silica (I-42d), element: O | r2SCAN | V<sub>zz</sub>(O): 9.20 10²¹ V/m² | EFG asymmetry parameter η at O: 0.18 | oxygen-17 nuclear quadrupole coupling constant (NQCC): 5.70 MHz | highest ¹⁷O NQR frequency: 1.70 MHz